Computed values

hexagonal NiHfC (P-62m); LDA+SOC (remark: doubtful: the average over energy may be far from the value at the Fermi level itself, and can even change the other way); density of electronic states g(E) within roughly 0.2 eV on either side of the Fermi level 0.286 states/eV per atom
orthorhombic Ta2ZrC (Cmmm), (001) plane strained biaxially by +2%, remaining dimensions unchanged; HISS; density of electronic states g(E) within roughly 0.2 eV on either side of the Fermi level 0.471 states/eV per atom; mean magnitude of the group velocity on the Fermi surface 4.661 10⁵ m/s; E(ε) − E(0) 20.41 meV per atom; average in-plane stress (tensile positive) 9.481 GPa
hexagonal AuLuSi (P63/mmc); HSE12 (remark: doubtful); density of electronic states g(E) within roughly 0.2 eV on either side of the Fermi level 0.306 states/eV per atom
cubic Ti4C3N (Pm-3m); BEEF-vdW; density of electronic states g(E) within roughly 0.2 eV on either side of the Fermi level 0.233 states/eV per atom; VRH shear modulus G 195.3 GPa; isotropic Young's modulus in the Voigt–Reuss–Hill (VRH) scheme 467.5 GPa; elastic constant C11 539.0 GPa; elastic constant C12 116.0 GPa; elastic constant C44 185.2 GPa
tetragonal InCuNi2 (I-4m2); HSE06; density of electronic states g(E) within roughly 0.2 eV on either side of the Fermi level 0.367 states/eV per atom; mean magnitude of the group velocity on the Fermi surface 7.950 10⁵ m/s
hexagonal Zr2S (P63/mmc); PBEsol; density of electronic states g(E) within roughly 0.2 eV on either side of the Fermi level 0.435 states/eV per atom; isotropically averaged Drude plasma energy 2.733 eV; basal-plane Drude plasma energy ħω_p 2.532 eV; ħω_p,c 3.096 eV; ρ0λ averaged over transport directions 25.65 10⁻¹⁶ Ω m²; product of resistivity and electron mean free path in the ab plane 28.70 10⁻¹⁶ Ω m²
Ti4MoPd3 (P4/mmm); LDA (VWN); density of electronic states g(E) within roughly 0.2 eV on either side of the Fermi level 1.219 states/eV per atom
hexagonal PtNbSi (P63mc); SCAN+rVV10; density of electronic states g(E) within roughly 0.2 eV on either side of the Fermi level 0.644 states/eV per atom
tetragonal AgNi2Ge (P4/mmm); HSE06 (remark: doubtful: it relaxed to a cell whose proportions differ from the given one's by over 8%); density of electronic states g(E) within roughly 0.2 eV on either side of the Fermi level 0.353 states/eV per atom; mean magnitude of the group velocity on the Fermi surface 5.596 10⁵ m/s
WC-type NbN, -3% strain along [11-20], no Poisson relaxation; r2SCAN+D3(BJ); density of electronic states g(E) within roughly 0.2 eV on either side of the Fermi level 0.081 states/eV per atom; E(ε) − E(0) 19.95 meV per atom; longitudinal stress in uniaxial tension (+) or compression (−) -20.66 GPa
CdCuZn2 (P4/mmm), on the lattice of AgCuZn2; r2SCAN; density of electronic states g(E) within roughly 0.2 eV on either side of the Fermi level 0.157 states/eV per atom; isotropically averaged Drude plasma energy 8.413 eV; basal-plane Drude plasma energy ħω_p 8.770 eV; ħω_p,c 7.650 eV; ρ0λ averaged over transport directions 10.91 10⁻¹⁶ Ω m²; product of resistivity and electron mean free path in the ab plane 10.14 10⁻¹⁶ Ω m²
orthorhombic Ag2MoWTa4 (Amm2); LAK; density of electronic states g(E) within roughly 0.2 eV on either side of the Fermi level 0.726 states/eV per atom